Calculated properties

crystal & symmetry & system & functional & remark & result \\
\hline
amorphous In-Ga-Zn-O (In:Ga:Zn = 1:1:4) & - & H atom (neighbours Zn at 1.67 Å (which has 4 O), Zn at 1.79 Å (4 O), Zn at 2.04 Å (4 O); nearest O at 2.36 and 2.39 Å) at an O vacancy with one H 4.2 Å away (charge -1; as H on metal; the missing O was bonded to 1 In and 3 Zn; the metals nearest to the vacant site are Ga at 1.5 Å, In at 1.8 Å, Zn at 2.5 Å, Zn at 2.6 Å and Zn at 3.3 Å) & LAK on r²SCAN geometries & such values missed their lab check, which had only other elements; a learned potential made the glass; metals trap two of the electrons, and in HSE06 such forms are almost never as stable as charge +1 & electric quadrupole coupling constant C_Q of the ²H nucleus 0.053 MHz; asymmetry parameter η of the electric field gradient tensor 0.36 \\
clean W(110) & - & ordered monolayer of the amine C6H7N (R-NH2 → RNH2*, R = phenyl), areal density 3.54 nm⁻², 1-molecule supercell & rev-vdW-DF2 & this kind of calculation missed its lab check; such tilts were far too large; a ring has leant over, and binds through its carbons & off-normal tilt of the molecular chains 62 ° \\
sulfur diffusion along the (10-13)[1-210] symmetric tilt grain boundary in hexagonal close-packed ruthenium & - & - & RPBE & the same calculation in r2SCAN missed its lab check & Q along [1-210] (formation + migration) 1.88 eV; Q along [30-3-2] (formation + migration) 3.23 eV; minimum activation energy over directions, referenced to bulk diffusion -0.88 eV; Qgb − Qv + E_seg (minimum over directions, E_seg < 0 for segregation) -2.13 eV \\
alpha-Al2O3 & R-3c & Au on Al's site, charge +1, spin 1/2, about C1 symmetry, nucleus: O with 3 Al at 1.82 to 1.95 Å and 1 Au at 2.10 Å, 2.1 Å from the atom with the most spin & r²SCAN on HSE06 geometries & - & ¹⁷O nuclear quadrupole coupling e²Qq/h -3.97 MHz; spin density integrated over the atom's Voronoi cell 0.210 electrons \\